Q: What does r²SCAN give for Hf₈Ni₃Ag (P4/mmm)?
A: The Ag-site Vzz is -5.71 ×10²¹ V/m² and the ηQ(Ag) is 0.00.

Task: estimate the r2SCAN+U result for Sr₂NiNbO₆ (C2/m).
Answer: local magnetic moment on Ni 1.23 Bohr magnetons and local magnetic moment on Nb 0.03 Bohr magnetons